First-principles data

r2SCAN-D4//ωB97X-D3(BJ) run on electron-impact ion-pair formation from gas-phase MnO2Cl giving MnO2⁺ and Cl⁻ (remark: not checked against measurements; the double hybrid and the other functionals disagree; a ground state's spin is unsure) finished: thermochemical threshold energy at 0 K = 10.06 eV
scalar-relativistic PBE0 run on isolated neutral Be–Cs atom pair, lowest-energy electronic solution found, vs. two non-interacting atoms (remark: not checked against measurements) finished: interaction energy (0.125 Å apart) = 9998.2 eV, interaction energy (0.15 Å apart) = 7305.3 eV, interaction energy (0.2 Å apart) = 4291.7 eV, interaction energy (0.25 Å apart) = 2693.7 eV, interaction energy (0.3 Å apart) = 1783.1 eV, interaction energy (0.35 Å apart) = 1243.0 eV
LDA run on P21/c HfO2 with 12.5% of the cations replaced by La and 12.5% by Ta, zero stress, one Hf24La4Ta4O64 special quasirandom structure (SQS) finished: mean static permittivity (at fixed strain) = 20.0, lowest principal static permittivity (at fixed strain) = 15.9, middle principal static permittivity (at fixed strain) = 20.9, highest principal static permittivity (at fixed strain) = 23.2
HSE06 on r2SCAN geometries run on amorphous In-Ga-Zn oxide (In:Ga:Zn = 2:3:1), O atom (bonded to 1 In and 2 Ga at 1.81 to 2.16 Å), defect-free, quenched sample 2 (remark: such values missed their lab check; a learned potential made the glass) finished: quadrupole coupling C_Q of ¹⁷O = 4.36 MHz
B2GP-PLYP-D3(BJ)//ωB97X-D3(BJ) run on ionizing electron–Ge(GeH3)Cl3 collision producing GeCl3 + GeH3⁺ + 2e in the gas phase (remark: not checked against measurements) finished: thermochemical threshold energy at 0 K = 10.86 eV
harmonic transition-state theory on RPBE//rev-vdW-DF2 run on the reaction AlHBr2* → AlHBr* + Br* on Mo(110) (remark: a bond is so stretched that an adsorbate may be little more than its pieces; the saddle is mainly another motion than the bond's breaking) finished: log10 of the backward rate constant in s⁻¹ (300 °C, per site at unit coverages) = 8.1
ωB97M-V//ωB97X-D3(BJ) run on unimolecular gas-phase decomposition of SeH(NCO) to SeH + NCO (remark: not checked against measurements) finished: bond dissociation energy at 0 K = 2.43 eV
LDA run on SrSnO3 in its perovskite form, monodomain epitaxial (111) film, misfit strain -2%, P21/c symmetry, a ≤ b ≤ c in pseudocubic notation, at 0 K and constant strain (remark: not checked against measurements) finished: mean static permittivity = 14.7, static permittivity normal to the film = 15.7, static permittivity along a = 15.1, static permittivity along b = 14.5, static permittivity along c = 14.5